According to DFT-r2SCAN, Sc3Ru2Ir (space group #164) has a V/N of 16 Å³ per atom. According to PET-OMat-S (machine-learned potential), Sc4BiS3 (space group #47) has a V/N of 20 Å³ per atom. According to PET-MAD-S 1.6 (machine-learned potential), SiC2N4 (space group #224) has a V/N of 21 Å³ per atom. According to PET-MAD-S 1.6 (machine-learned potential), HfTiCu (space group #129) has a V/N of 17 Å³ per atom. At the DFT-r2SCAN level, BeCd3S2Te2 (space group R3m) shows a V/N of 27 Å³ per atom. At the DFT-r2SCAN level, InAl2C (space group P63/mmc) shows a V/N of 15 Å³ per atom. At the DFT-HSE06 level, ordered Rb2MgI0.5Cl0.5Br3 (space group #12) shows a V/N of 36 Å³ per atom. At the DFT-r2SCAN level, Ta8V3Mo (space group #107) shows a V/N of 17 Å³ per atom. According to PET-MAD-S 1.6 (machine-learned potential), Cu2Ag2Al3 (space group #1) has a V/N of 15 Å³ per atom. According to DFT-PBEsol, MnFeHfSi2 (space group #119) has a V/N of 14 Å³ per atom. At the HSE06+D3(BJ) level, ordered Al0.5Ga0.5Te (space group #8) shows a V/N of 29 Å³ per atom. According to MACE-MPA-0 (machine-learned potential), Ti4FeZn (space group #123) has a V/N of 15 Å³ per atom. According to r²SCAN+rVV10, ordered ScPt5Si0.5Ge0.5 (space group #139) has a V/N of 16 Å³ per atom. At the DFT-r2SCAN level, Pd3MnPtNi7 (space group #25) shows a V/N of 12 Å³ per atom. At the vdW-DF-C09 level, ordered Sr0.5Ca0.5O (space group #141) shows a V/N of 15 Å³ per atom. At the PET-OMat-S (machine-learned potential) level, Ti2Ru4PtAl3 (space group R3m) shows a V/N of 14 Å³ per atom. According to SevenNet-0 (machine-learned potential), Rb2PdF3Br (space group #38) has a V/N of 24 Å³ per atom. At the DFT-HSE06 level, AlSiO3 (space group #162) shows a V/N of 11 Å³ per atom. According to DFT-HSE06, ZrSnO4 (space group #88) has a V/N of 11 Å³ per atom. At the DFT-HSE06 level, ordered In0.5Ga0.5P (space group #26) shows a V/N of 23 Å³ per atom. According to DFT-HSE06, Zr5GeN8 (space group #82) has a V/N of 11 Å³ per atom. At the PET-OMat-S (machine-learned potential) level, CaMg5Cu2 (space group #71) shows a V/N of 22 Å³ per atom. At the DFT-PBEsol level, CsLiMgS2 (space group #119) shows a V/N of 24 Å³ per atom. According to DFT-r2SCAN, Fr2KI3 (space group P-3m1) has a V/N of 56 Å³ per atom.